compound; symmetry; theory; remark; energy of formation [eV/atom]
ZrGa2; Cmmm; vdW-DF-C09; doubtful: it includes the strain energy of another functional's geometry; -0.61